Q: What does optB88-vdW give for CuAgBrCl₃ (P1) (remark: doubtful: it includes the strain energy of another functional's geometry)?
A: The mixing energy relative to Ag₂BrCl₃ and Cu₂BrCl₃ in the Pm structure is -0.558 meV/atom.